Computed values

Calculations on a self-trapped hole in monazite-type lanthanum vanadate with DFT (r2SCAN) yield a trapping energy of 0.49 eV, a level above valence band of 1.65 eV and a distortion energy of 1.16 eV.